With LDA, we obtain for the neutral point defect Se_Mo (site 3 of 4) in Mo4S3Se4Te (space group P3m1) (relative to the pure elements, supercell of 36 atoms) (remark: doubtful: it includes the strain energy of another functional's geometry) an E_form of 4.97 eV.

In experiments on undoped SiC (α (mainly 6H), P63mc), the band gap is 2.86 eV (298 K). With HSE06@PBE, we obtain for a neutral C-on-Si antisite (site 2 of 3) in 6H-SiC (space group P63mc) (48-atom cell) a theoretical largest spacing between adjacent energy levels near the Fermi level of 2.788 eV and a theoretical energy gap between occupied and unoccupied states of 2.788 eV.